Calculated properties

* NaMnO2 (P2/c), Cd substituting for Na, 1 in 8: DFT (PBE) substitution energy 2.87 eV
* 4H-Au(0001), 16.8 Å film: SCAN (remark: doubtful: it includes the strain energy of another functional's geometry) surface energy 0.85 J/m² [expt.: Au (Fm-3m): mean surface energy 1.4 J/m² (solid-vapor)]
* InSbSe3, 2D sheet: HSE06 hybrid DFT ionization potential 5.66 eV
* AgInS2 (P3m1), substitutional silicon impurity at the indium site, 1 in 9: DFT (PBEsol) density of states within about 0.4 eV of the Fermi level 0.216 states/eV per atom
* MgO3Zn2 (Cm): r2SCAN meta-GGA (remark: doubtful: it includes the strain energy of another functional's geometry) energy of formation -2.04 eV per atom
* CoIrNiRuSi8 (P2/m): r2SCAN meta-GGA mean distance from Co to its 8 nearest neighbours 2.316 Å, mean distance from Ir to its 8 nearest neighbours 2.445 Å
* AgBrCl5Cs2In (I4mm): DFT (PBEsol) transverse speed of sound in a polycrystal 1.664 km/s, elastic Debye temperature 181.4 K
* α-cristobalite O2Si, neutral silicon vacancy defect, 24-atom cell, Si-rich: PET-OMat-S (machine-learned potential) defect formation energy 15.89 eV